Computed values

Within DFT-r2SCAN, an Ru atom dissolved interstitially in amorphous Ga2O3 (charge q = +2, E_F − E_VBM = E_g/2, mean of the per-cell minimum-energy sites) (remark: not checked against measurements; a learned potential made the glass; charge or spin leaves the guest in some cells; an electronic state is unsure) is found to have an insertion energy relative to bulk Ru of 0.71 eV and a solution energy relative to a free Ru atom of -5.56 eV.

Within r2SCAN+rVV10 on r2SCAN geometries, an extra Al atom in amorphous SiBCN with 8% H (charge +1, Fermi level at mid-gap, mean over cells' lowest sites) (remark: not checked against measurements; the glass is a bond-switching model; the guest binds to a flaw of the glass in some cells; the glass settled further in some cells) is found to have an insertion energy relative to bulk Al of -2.37 eV and a solution energy relative to a free Al atom of -6.11 eV.

One Xe atom in hydrogenated amorphous silicon nitride (SiN:H) with 20% H (modelled as Si44N62H26) (at one cell's lowest site, centred 0.73 Å from the nearest atom of the undisturbed glass, closest contact Xe to H 2.42 Å) was studied in r2SCAN on r2SCAN+rVV10 geometries (remark: not checked against measurements; the glass is a bond-switching model; counted from a lower form of the glass), where its energy of solution from the gas phase (negative if energetically favourable) equals 1.24 eV.

F bound to a monovacancy in cubic platinum (Pt) [Fm-3m] (fluorine uptake from HF with H2 evolution, at a site bordered by 12 Pt, counting the cost of creating the vacancy) was studied in RPBE on rescaled r2SCAN geometries (remark: not checked against measurements; run without spin, though r2SCAN would give the crystal moments), where its solution energy without ZPE correction equals 3.37 eV and its energy of solution corrected for zero-point vibrations using r2SCAN frequencies equals 3.28 eV.